Computed values

Cu2Hf (P6/mmm), biaxially strained by +1.5% in the (0001) plane
functional: HSEsol
mean atomic volume: 14.9 Å3/atom

ordered In0.75Ga0.25As (Pmm2)
functional: LDA
mean atomic volume: 26.2 Å3/atom